aqueous-phase Si–O bond cleavage by H2O, aided by H$_3$PO$_4$, in the SiO_xN_y model cluster Si(NHSiH$_3$)(OSiH$_3$)(OH)-OSiH$_3$, 3 extra explicit H2O, [etchant] = 1 M, associative alternative to the lowest pathway found | r2SCAN-D4/SMD//B3LYP-D4 (remark: this method missed its lab check) | Gibbs energy of activation at 25 °C taken as the largest increase from the reactants or any preceding minimum 83.9 kJ mol⁻¹
regular Si–Si linkage near the (001) Si/SiO$_2$ interface (model #3), 1.6 Å into the Si from interface 1, total charge 0, reaction: Si-Si + H2 → Si-H + H-Si | r2SCAN+rVV10 + transition-state theory with a kT/h prefactor (remark: one path at one site in one model; not checked against measurements) | zero-point-corrected log10 of the reverse reaction rate in s⁻¹ at 125 °C -5.5 | zero-point-corrected log10 of the reverse reaction rate in s⁻¹ at 400 °C 2.2
gaseous HNSi, name: iminosilylene | binary-encounter-Bethe (BEB) theory on Hartree-Fock orbitals with an ωB97M-V threshold (remark: not checked against measurements) | total electron-impact ionization cross section Q$_{ion}$(12 eV) 0.478 Å² | total electron-impact ionization cross section Q$_{ion}$(15 eV) 1.58 Å² | total electron-impact ionization cross section Q$_{ion}$(20 eV) 3.01 Å² | total electron-impact ionization cross section Q$_{ion}$(30 eV) 4.72 Å² | total electron-impact ionization cross section Q$_{ion}$(50 eV) 5.85 Å² | total electron-impact ionization cross section Q$_{ion}$(70 eV) 5.93 Å²
aqueous conversion of [In(C5H7O2)(OH)(H2O)3]⁺ (octahedral, singlet, ligand bound by 2 carbonyl O) to [In(C5H7O2)(OH)(H2O)2]⁺ (trigonal bipyramidal, singlet, ligand bound by 2 carbonyl O), balanced by liquid water; ligand, in any protonation state: acetylacetonate | PBE0-D3(BJ)/SMD//B3LYP-D4 with no outer waters (remark: not checked against measurements) | standard-state Gibbs free energy change (25 °C) 12.8 kJ mol⁻¹